Calculated properties

PET-OMat-S (machine-learned potential) gives Co6InSb (space group P4/mmm) a B_0 of 146 GPa.
r²SCAN gives Zn5Se4Te (space group R3m, No. 160) a formation energy from the elements of -0.77 eV per atom.
mTASK gives Mn2C (space group I4/mcm, No. 140) an electronic DOS in a window of about ±0.2 eV centered on the Fermi energy of 0.344 states/eV per atom, a near-E_F spin polarization of -32.18 % and a maximum spin magnetic moment on a single atom of 3.212 μB.
HISS gives Zr2Fe8SiGe3 (space group Amm2) (spins ferromagnetic) a volume of 15.0 A^3/atom.
r²SCAN predicts that Sr2LiAgIn4Si2 (space group Amm2) has a formation energy from the elements of -0.37 eV per atom.
r2SCAN+D3(BJ) gives C26H16O2 (space group P21/c, No. 14) (+3% biaxial strain in the (010) plane) an electron effective mass m* of 2.07 m_0.
PBEsol gives Pb2Hf2ZrO8 (space group C2/m, No. 12) (at 10 GPa) an absorption edge at α = 10 μm⁻¹ of 3.751 eV, a reflectivity at 589 nm of 17.61 %, a refractive index at 589 nm of 2.446, an Im(ñ) at 589 nm of 0.000, a refractive index at 193 nm of 2.433 and an Im(ñ) at 193 nm of 1.553.
r²SCAN predicts that Pb2SiS4 (space group P21/m, No. 11) has an electron effective mass m* of 0.39 m_0.
r²SCAN gives stannite-type Cu2ZnGeSe4 (+1.5% biaxial strain in the (110) plane) a cell length a of 5.590 Å, a c of 11.36 Å, a theoretical density of 5.438 g/cc, an average nearest-neighbor distance of 2.419 Å, a shortest bond length from Se to its first coordination sphere of 2.408 Å and a d_max from Se to its first coordination shell of 2.503 Å. In experiments on unstrained Cu2ZnGeSe4 (I-42m), a = 5.606 Å (reported as stannite, Cu/Zn disorder likely, X-ray diffraction). In experiments on unstrained Cu2ZnGeSe4 (stannite, I-42m), the density is 5.52 g/cm³ (X-ray).
PBEsol gives MgAu2SiS2Se2 (space group C2, No. 5) an electron effective mass m* of 0.48 m_0.
PET-OMat-S (machine-learned potential) predicts that CoPt3 (space group Pm-3m) (+1% biaxial strain in the (110) plane) has an elastic strain energy of 3.146 meV/atom and a mean in-plane stress (negative in compression) of 3.434 GPa.
r²SCAN predicts that Sn3Si3C4Ge2 (space group P3m1) (remark: doubtful: it includes the strain energy of another functional's geometry) has a formation energy from the elements of 0.48 eV per atom.